Crystal; Symmetry; System; Theory; Remark; Result
Al5 Co2 Ni1 Ru2(11-20) slab; R-3m; slab thickness = 6.1 Å; HSE12s; -; density of states N(E) averaged over approximately EF ± 0.2 eV 0.274 states/eV per atom
Mo1 Sb4 V1; Cm; W_Mo defect, sublattice concentration 1/6; mBEEF; doubtful: it includes the strain energy of another functional's geometry; substitution energy E_sub 0.75 eV